Computed values

Formula & Space group & Method & Magnetic moment per atom [μB per atom] \\
\hline
SbO2F & C2/c & HSE06 & 0.00 \\